PBE0@PBE predicts that a 2D form of PbSeO3 (+1.5% biaxial strain in its plane) has an electron affinity of 1.6 eV.
DFT-PBE predicts that a 2D form of gallium selenide GaSe has an electron affinity of 3.8 eV.
HSE06@PBE predicts that a 2D form of ordered W0.5Mo0.5Te2 (+1.2% biaxial strain in its plane) has an electron affinity of 3.5 eV.
DFT-HSE06 predicts that a 2D form of HfSeTe (remark: doubtful: this k-mesh is coarse for a metal) has an electron affinity of 4.6 eV.
DFT-PBEsol predicts that a sheet of Sb2Se3 has an electron affinity of 4.9 eV.
DFT-HSE06 predicts that a 2D form of Bi2Al2As3Br3 (remark: doubtful) has an electron affinity of 4.1 eV.
DFT-PBE predicts that a sheet of ScSnSbS4 (remark: doubtful) has an electron affinity of 4.3 eV.
HSE06@PBE gives a 2D form of GeBi2Te4 (+0.8% biaxial strain in its plane) (remark: doubtful) an electron affinity of 4.7 eV.